First-principles data

When Cd2Ni2NbTi (P-3m1, trigonal) is calculated with PBEsol, the formation energy is -0.05 eV per atom.
We ran HSE06+D3 on CuNCO (P21/m, monoclinic) ((001) biaxial strain, ε = -0.75%) and found that its calculated band gap is 4.47 eV.